rev-vdW-DF2 on r2SCAN+rVV10 geometries gives the reaction Si-Si + HF → Si-F + H-Si of one molecule with one Si-Si bond in amorphous SiOₓ with x = 1.75 (modelled as Si40O70) (at one 2.29 Å bond picked for a low transition state, with the attacked Si bonded to 3 O and 1 Si, and the leaving Si to 3 O and 1 Si at angles of 100°, 109° and 120° to the bond) (remark: not checked against measurements; the glass is a bond-switching model) an encounter complex energy relative to the infinitely separated molecule and glass of 0.27 eV.
r2SCAN+rVV10 predicts that the reaction Si-CH3 + HBr → Si-Br + CH4 of one molecule with one Si-CH3 bond in a-SiCN:H with 39 at.% H (modeled as Si36N22C28H54) (at one 1.87 Å bond picked for a low product, with the attacked Si bonded to 2 N and 2 C, and the leaving C to 3 H and 1 Si at angles of 110°, 111° and 113° to the bond) (remark: not checked against measurements; the glass is a bond-switching model) has an encounter complex energy relative to the infinitely separated molecule and glass of 0.26 eV.
r2SCAN on r2SCAN+rVV10 geometries gives the reaction Si-F + HF → Si-F + HF of one molecule with one Si-F bond in fluorine-doped silicate glass (SiOF) with 7 at% F (Si36F8O68 supercell) (at one 1.59 Å bond picked as typical, with the attacked Si bonded to 1 F and 3 O, and the leaving F to 1 Si) (remark: not checked against measurements; the glass is a bond-switching model) an encounter complex energy relative to the infinitely separated molecule and glass of -0.37 eV.
r2SCAN on r2SCAN+rVV10 geometries predicts that the reaction P-O + HF → P-F + H-O of one molecule with one P-O bond in phosphosilicate glass with one P to eight Si (modelled as Si32P4O74) (at one 1.56 Å bond picked as typical, with the attacked P bonded to 4 O, and the leaving O to 1 P and 1 Si at an angle of 143° to the bond) (remark: not checked against measurements; the glass is a bond-switching model) has an encounter complex energy relative to the infinitely separated molecule and glass of -0.50 eV.
PBE0-D3(BJ) on r2SCAN+rVV10 geometries gives the reaction As-As + H2O → As-OH + H-As of one molecule with one As-As bond in As2Se3 glass (at one 2.57 Å bond picked as typical, with the attacked As bonded to 2 Se and 1 As, and the leaving As to 2 Se and 1 As at angles of 96° and 97° to the bond) (remark: not checked against measurements; a learned potential made the glass) an encounter complex energy relative to the infinitely separated molecule and glass of -0.27 eV.
r2SCAN+rVV10 predicts that the reaction Si-H + H2O → Si-OH + H2 of one molecule with one Si-H bond in amorphous hydrogenated silicon nitride (SiN:H) with 20 atomic percent hydrogen (simulation cell Si44N62H26) (at one 1.48 Å bond picked as typical, with the attacked Si bonded to H at 1.48, N at 1.73, N at 1.74 and N at 1.81 Å, and the leaving H to 1 Si) (remark: not checked against measurements; the glass is a bond-switching model) has an encounter complex energy relative to the infinitely separated molecule and glass of -0.69 eV.
PBE0-D3(BJ) on r2SCAN+rVV10 geometries gives the reaction Si-O + H2O → Si-OH + H-O of one molecule with one Si-O bond in ZrSiO4 glass (at one 1.64 Å bond picked for a low transition state, with the attacked Si bonded to 4 O, and the leaving O to 1 Si and 2 Zr at angles of 100° and 137° to the bond) (remark: not checked against measurements; a learned potential made the glass; other bonds change too; the search is unsure in glasses with a metal) an encounter complex energy relative to the infinitely separated molecule and glass of -1.08 eV.
PBE0-D3(BJ) on r2SCAN+rVV10 geometries gives the reaction Si-O + H2O → Si-OH + H-O of one molecule with one Si-O bond in hydrogen-free silicon oxycarbide glass with 9 atomic percent carbon (simulated as Si42C10O64) (at one 1.63 Å bond picked as typical, with the attacked Si bonded to 4 O, and the leaving O to 2 Si at an angle of 134° to the bond) (remark: not checked against measurements; the glass is a bond-switching model) an encounter complex energy relative to the infinitely separated molecule and glass of -0.03 eV.
PBE0-D3(BJ) on r2SCAN+rVV10 geometries predicts that the reaction Si-Si + HF → Si-F + H-Si of one molecule with one Si-Si bond in silicon-rich hydrogenated amorphous silicon nitride (SiN:H) with 13% H (modelled as Si52N56H16) (at one 2.56 Å bond picked for a low transition state, with the attacked Si bonded to 1 H, 2 N and 1 Si, and the leaving Si to 1 N and 3 Si at angles of 89°, 118° and 126° to the bond) (remark: not checked against measurements; the glass is a bond-switching model) has an encounter complex energy relative to the infinitely separated molecule and glass of -0.65 eV.
rev-vdW-DF2 on r2SCAN+rVV10 geometries gives the reaction Si-N + NH3 → Si-NH2 + H-N of one molecule with one Si-N bond in Si40O40N18C10H14 model of amorphous SiOCN with 11 at.% hydrogen (at one 1.77 Å bond picked as typical, with the attacked Si bonded to 1 O and 3 N, and the leaving N to 3 Si at angles of 119° and 122° to the bond) (remark: not checked against measurements; the glass is a bond-switching model) an encounter complex energy relative to the infinitely separated molecule and glass of -0.45 eV.
rev-vdW-DF2 on r2SCAN+rVV10 geometries predicts that the reaction Si-O + H2O → Si-OH + H-O of one molecule with one Si-O bond in Na2Si2O5 glass (at one 1.67 Å bond picked for a low product, with the attacked Si bonded to 4 O, and the leaving O to 2 Si and 1 Na at angles of 92° and 150° to the bond) (remark: not checked against measurements; a learned potential made the glass; other bonds change too; the search is unsure in glasses with a metal) has an encounter complex energy relative to the infinitely separated molecule and glass of 0.04 eV.
PBE0-D3(BJ) on r2SCAN+rVV10 geometries gives the reaction Si-C + NH3 → Si-NH2 + H-C of one molecule with one Si-C bond in Si32C16O48H32 model of organosilicate glass (SiCOH) in which one bridge in four is CH2 (at one 1.84 Å bond picked for a low product, with the attacked Si bonded to 3 O and 1 C, and the leaving C to 2 H and 2 Si at angles of 106°, 111° and 117° to the bond) (remark: not checked against measurements; the glass is a bond-switching model) an encounter complex energy relative to the infinitely separated molecule and glass of -0.47 eV.
r2SCAN on r2SCAN+rVV10 geometries gives the reaction Ta-O + H2O → Ta-OH + H-O of one molecule with one Ta-O bond in amorphous Ta2O5 (at one 1.92 Å bond picked for a low product, with the attacked Ta bonded to 6 O, and the leaving O to 2 Ta at an angle of 143° to the bond) (remark: not checked against measurements; a learned potential made the glass; other bonds change too; the search is unsure in glasses with a metal) an encounter complex energy relative to the infinitely separated molecule and glass of -0.69 eV.
r2SCAN+rVV10 predicts that the reaction Si-CH3 + H2O → Si-OH + CH4 of one molecule with one Si-CH3 bond in methylated silica glass (SiCOH) with three Si atoms for every two methyl groups (simulation cell Si27C18O45H54) (at one 1.83 Å bond picked for a low transition state, with the attacked Si bonded to 3 O and 1 C, and the leaving C to 3 H and 1 Si at angles of 110°, 111° and 113° to the bond) (remark: not checked against measurements; the glass is a bond-switching model) has an encounter complex energy relative to the infinitely separated molecule and glass of -0.44 eV.
rev-vdW-DF2 on r2SCAN+rVV10 geometries predicts that the reaction B-O + NH3 → B-NH2 + H-O of one molecule with one B-O bond in BPSG with an atomic ratio B:P:Si = 3:2:14 (modeled as Si28B6P4O75) (at one 1.36 Å bond picked as typical, with the attacked B bonded to 3 O, and the leaving O to 1 B and 1 Si at an angle of 127° to the bond) (remark: not checked against measurements; the glass is a bond-switching model) has an encounter complex energy relative to the infinitely separated molecule and glass of -0.74 eV.
r2SCAN+rVV10 gives the reaction Si-N + HF → Si-F + H-N of one molecule with one Si-N bond in Si28B24N54C8H10 model of amorphous SiBCN with 8 at.% hydrogen (at one 1.8 Å bond picked for a low transition state, with the attacked Si bonded to 3 N and 1 C, and the leaving N to 3 Si at angles of 100° and 107° to the bond) (remark: not checked against measurements; the glass is a bond-switching model; this glass's gap and easiest reactions may be those of defects) an encounter complex energy relative to the infinitely separated molecule and glass of -0.91 eV.
rev-vdW-DF2 on r2SCAN+rVV10 geometries gives the reaction Si-N + H2S → Si-SH + H-N of one molecule with one Si-N bond in Si3N4 glass (at one 1.74 Å bond picked as typical, with the attacked Si bonded to 4 N, and the leaving N to 3 Si at angles of 109° and 130° to the bond) (remark: not checked against measurements; a learned potential made the glass; other bonds change too) an encounter complex energy relative to the infinitely separated molecule and glass of 3.46 eV.
r2SCAN+rVV10 predicts that the reaction Si-H + HCl → Si-Cl + H2 of one molecule with one Si-H bond in hydrogenated amorphous silicon-carbon alloy (a-SiC:H) with 42 at.% H (model composition Si40C44H60) (at one 1.48 Å bond picked as typical, with the attacked Si bonded to H at 1.48, C at 1.85, C at 1.87 and C at 1.89 Å, and the leaving H to 1 Si) (remark: not checked against measurements; the glass is a bond-switching model) has an encounter complex energy relative to the infinitely separated molecule and glass of 0.05 eV.
r2SCAN on r2SCAN+rVV10 geometries predicts that the reaction Zn-O + H2O → Zn-OH + H-O of one molecule with one Zn-O bond in Zn2SiO4 glass (at one 2.09 Å bond picked for a low product, with the attacked Zn bonded to 4 O, and the leaving O to 1 Si and 2 Zn at angles of 97° and 137° to the bond) (remark: not checked against measurements; a learned potential made the glass; the search is unsure in glasses with a metal) has an encounter complex energy relative to the infinitely separated molecule and glass of -0.86 eV.
r2SCAN+rVV10 gives the reaction Zr-O + NH3 → Zr-NH2 + H-O of one molecule with one Zr-O bond in ZrO2 glass (at one 2.02 Å bond picked for a low transition state, with the attacked Zr bonded to 6 O, and the leaving O to 3 Zr at angles of 130° and 132° to the bond) (remark: not checked against measurements; a learned potential made the glass; other bonds change too; the search is unsure in glasses with a metal) an encounter complex energy relative to the infinitely separated molecule and glass of -0.23 eV.
r2SCAN+rVV10 gives the reaction Si-O + HF → Si-F + H-O of one molecule with one Si-O bond in carbon-doped oxide (SiCOH) with one CH3 for every three Si (amorphous Si30C10O55H30 model) (at one 1.62 Å bond picked as typical, with the attacked Si bonded to 4 O, and the leaving O to 2 Si at an angle of 132° to the bond) (remark: not checked against measurements; the glass is a bond-switching model) an encounter complex energy relative to the infinitely separated molecule and glass of -0.47 eV.
PBE0-D3(BJ) on r2SCAN+rVV10 geometries gives the reaction Si-O + H2S → Si-SH + H-O of one molecule with one Si-O bond in SiO2 glass (at one 1.63 Å bond picked for a low transition state, with the attacked Si bonded to 4 O, and the leaving O to 2 Si at an angle of 117° to the bond) (remark: not checked against measurements; a learned potential made the glass) an encounter complex energy relative to the infinitely separated molecule and glass of -0.26 eV.
r2SCAN on r2SCAN+rVV10 geometries gives the reaction Si-O + HF → Si-F + H-O of one molecule with one Si-O bond in borosilicate glass with four B to 15 Si (modelled as Si30B8O72) (at one 1.63 Å bond picked as typical, with the attacked Si bonded to 4 O, and the leaving O to 2 Si at an angle of 126° to the bond) (remark: not checked against measurements; the glass is a bond-switching model) an encounter complex energy relative to the infinitely separated molecule and glass of -0.25 eV.
PBE0-D3(BJ) on r2SCAN+rVV10 geometries predicts that the reaction Si-N + NH3 → Si-NH2 + H-N of one molecule with one Si-N bond in amorphous Si2N2O (at one 1.76 Å bond picked for a low transition state, with the attacked Si bonded to 2 O and 2 N, and the leaving N to 3 Si at angles of 116° and 130° to the bond) (remark: not checked against measurements; a learned potential made the glass) has an encounter complex energy relative to the infinitely separated molecule and glass of -0.31 eV.
r2SCAN on r2SCAN+rVV10 geometries gives the reaction Si-CH3 + H2O → Si-OH + CH4 of one molecule with one Si-CH3 bond in organosilicate glass (SiCOH) with CH3/Si = 1 (Si22C22O33H66 model) (at one 1.84 Å bond picked as typical, with the attacked Si bonded to 3 O and 1 C, and the leaving C to 3 H and 1 Si at angles of 111°, 111° and 111° to the bond) (remark: not checked against measurements; the glass is a bond-switching model) an encounter complex energy relative to the infinitely separated molecule and glass of -0.41 eV.
r2SCAN on r2SCAN+rVV10 geometries predicts that the reaction Ge-S + HF → Ge-F + H-S of one molecule with one Ge-S bond in GeS2 glass (at one 2.27 Å bond picked as typical, with the attacked Ge bonded to 4 S, and the leaving S to 2 Ge at an angle of 82° to the bond) (remark: not checked against measurements; a learned potential made the glass) has an encounter complex energy relative to the infinitely separated molecule and glass of -0.17 eV.
rev-vdW-DF2 on r2SCAN+rVV10 geometries gives the reaction Al-O + H2O → Al-OH + H-O of one molecule with one Al-O bond in amorphous Zr2Al2O7 (at one 2.08 Å bond picked as typical, with the attacked Al bonded to 5 O, and the leaving O to 2 Al and 2 Zr at angles of 91°, 94° and 109° to the bond) (remark: not checked against measurements; a learned potential made the glass; other bonds change too; the search is unsure in glasses with a metal) an encounter complex energy relative to the infinitely separated molecule and glass of 1.09 eV.
r2SCAN on r2SCAN+rVV10 geometries gives the reaction Al-O + H2O → Al-OH + H-O of one molecule with one Al-O bond in MgAl2O4 glass (at one 1.83 Å bond picked for a low transition state, with the attacked Al bonded to 4 O, and the leaving O to 3 Al at angles of 112° and 131° to the bond) (remark: not checked against measurements; a learned potential made the glass; other bonds change too; the search is unsure in glasses with a metal; includes a lasting rearrangement of the glass) an encounter complex energy relative to the infinitely separated molecule and glass of 0.06 eV.